Calculated properties

Formula  Symmetry  System  Functional  Result
zirconium(III) nitride  P6_3/mmc  biaxial ε∥ = +1.6%, (0001) plane  PBEsol  lowest Γ-point phonon frequency excluding acoustic modes (imaginary reported as negative) 171.1 cm^-1
hcp Cu  P63/mmc  +0.8% biaxial strain in the (0001) plane  MEAM (force field)  lowest Γ-point phonon frequency excluding acoustic modes (imaginary reported as negative) 113.1 cm^-1
ordered Hf0.5Zr0.5O2  P-4m2  biaxial ε∥ = +1.5%, (100) plane  r2SCAN  lowest Γ-point phonon frequency excluding acoustic modes (imaginary reported as negative) -53.34 cm^-1; average high-frequency dielectric constant 4.870; static refractive index n(0) averaged over directions 2.207
CuAu-ordered Ga0.5In0.5P  P-4m2  -  MACE-MPA-0 (machine-learned potential)  lowest Γ-point phonon frequency excluding acoustic modes (imaginary reported as negative) 80.46 cm^-1